Simulation summary

[r2SCAN meta-GGA] cubic Rb3Bi [Fm-3m], (110) surface, 12.6 Å film: electron affinity = 2.12 eV
[HSE12s] (11-20)-oriented trigonal ILaNiO6 surface [#149], 5.2 Å film: electron affinity = 4.34 eV
[HSE06 hybrid DFT] SnGe2Se2Te [Cmc21], (110) surface, 11.4 Å film: electron affinity = 3.47 eV
[v2-sregTM] (100)-oriented tetragonal As2CaY2 surface [#127], 7.8 Å film: electron affinity = 3.44 eV